Formula; Method; Remark; Result
crystal of SnSe grown at anion share 0.8 and a temperature of 700 °C, with sodium doping of 10^20.45 per cm³; our DFT code (r²SCAN); -; "decimal logarithm of the hole number density per cubic centimetre 20.50; log₁₀(compensating charge density/cm⁻³) 17.08; thermodynamic supersaturation -0.0975 eV"
crystal of ZnTe grown at anion share 1 and a temperature of 550 °C, with lithium doping of 10^19 per cm³; VASP (PBEsol); -; "decimal logarithm of the hole number density per cubic centimetre 19.01; acceptor ionization energy 0.0447 eV; thermodynamic supersaturation -0.333 eV"
4H polytype of SiC containing 10^19.95 Al dopant atoms/cm³ after growth at 2200 °C in a 10^−1 bar hydrogen ambient with anion share 1; HSE06 defect energies in mass action; hydrogen from H2 or its compound with the anion, whichever gives it the lower chemical potential; "decimal logarithm of the hole number density per cubic centimetre 18.85; thermodynamic supersaturation -0.325 eV"
annealed B-doped Si (B content 10^19.1 cm⁻³, growth temperature 1150 °C, hydrogen pressure during growth 10^−2.5 bar, annealing temperature 400 °C); HSE (25% exact exchange in Si, 33% in Ge) defect energies with mass action; -; "decimal logarithm of the hole number density per cubic centimetre 19.10; base-10 logarithm of the equilibrium solubility in cm⁻³ 19.59; thermodynamic supersaturation -0.207 eV"